Computed values

| crystal | space group | system | functional | remark | result |
|---|---|---|---|---|---|
| tetragonal Ca₅Sn₂Sb | I4/mcm, tetragonal | neutral O interstitial, vs. pure elements, 32 atoms/cell | MS-B86bl | doubtful: it includes the strain energy of another functional's geometry | defect formation energy -5.24 eV |
| tetragonal Mg₄SnSb | P4/mmm, tetragonal | - | DFT (PBEsol) | - | average volume per atom 26.0 Å³/atom |
| GaSb | R-3m | neutral Ga vacancy, 28-atom cell, Ga-rich | r2SCAN+D3(BJ)-ATM | - | defect formation energy 1.98 eV |
| hexagonal Li₆AgPdGa₄Al₆ | P-62m, hexagonal | - | optB88-vdW | - | average DOS within approximately ±0.4 eV of the Fermi level 0.284 states/eV per atom |